Simulation summary

Calculations on a 2D form of bismuthyl bromide with DFT (LDA) yield an ionisation energy of 7.65 eV. With CHGNet 0.3.0 (machine-learned potential), we obtain for GaAl$_{2}$N$_{3}$ (space group Cm, no. 8) (+2.4% (001) biaxial strain) a strain-induced change in total energy of 9.813 meV per atom and a direction-averaged in-plane stress σ$_{ip}$ (positive for tension) of 5.777 GPa. Calculations on orthorhombic KAuCl2 (space group Amm2) with revPBE yield a mean atomic volume of 28.3 A^3/atom. Calculations on B8 aluminum monophosphide (2 GPa, relaxed from the NiAs prototype) with GFN1-xTB (tight binding) yield an enthalpy relative to the P63/mmc phase of -261.6 meV per atom. Calculations on BiSbTe$_{3}$ (space group R3m, no. 160) (uniaxially strained by +1.5% along [11$\bar{2}$0]) with PBE+D3(BJ) yield a lattice parameter a of 4.334 Å, a lattice constant c of 29.86 Å, a D$_{calc}$ of 7.249 g/cm^3, a ⟨d$_{NN}$⟩ of 3.062 Å, a shortest Sb nearest-neighbour distance of 3.011 Å and a longest Sb–neighbour distance in the first coordination sphere of 3.168 Å. With DFT (r2SCAN), we obtain for MgCd2ZnSe4 (space group R3m) (on the lattice of MgCd2ZnS4) a ⟨d$_{NN}$⟩ of 2.438 Å and a mean distance between the selenium site and the 4 closest atoms of 2.474 Å. With DFT (r2SCAN), we obtain for In$_{2}$GaTe$_{2}$Se (space group Immm, no. 71) (uniaxially strained by +3% along [010]) a mean atomic volume of 27.5 A^3/atom. Measurements on TiCo (Pm-3m) find a = 2.988 Å (cubic). With DFT (PBE), we obtain for CsCl-type TiCo a lattice parameter a of 2.979 Å, a D$_{calc}$ of 6.705 g/cm^3 and a ⟨d$_{NN}$⟩ of 2.580 Å. With DFT (PBE), we obtain for InGa3AlSb5 (space group Imm2) (+1.2% biaxial strain in the (001) plane) a direction-averaged in-plane stress σ$_{ip}$ (positive for tension) of 0.775 GPa. With PET-OMat-S+D3(BJ) (machine-learned potential), we obtain for Y$_{2}$ScInN$_{4}$ (space group R3m, no. 160) a single-crystal elastic constant C44 of 92.35 GPa. Calculations on Ge$_{5}$C (space group P$\bar{6}$2m, no. 189) with GFN1-xTB (tight binding) yield a mean atomic volume of 19.7 A^3/atom. With DFT (PBE), we obtain for BaSrBi (space group Imm2, no. 44) (-3.6% (100) biaxial strain) a mean atomic volume of 41.1 A^3/atom. With PET-MAD-S 1.6+D3(BJ) (machine-learned potential), we obtain for HfSSe (space group P3m1, no. 156) a mean atomic volume of 23.6 A^3/atom. Calculations on GeSi (space group Fm-3m) with DFT (LDA) yield a bulk modulus of 94 GPa. With DFT (PBEsol), we obtain for PtPdNi$_{2}$Si$_{4}$ (space group Pm, no. 6) (+2.4% (010) biaxial strain) (remark: doubtful) a strain-induced change in total energy of 8.965 meV per atom. With PBE+U, we obtain for NaLi$_{4}$VO$_{4}$ (space group Pmmn, no. 59) a formation energy per atom of -2.08 eV/atom.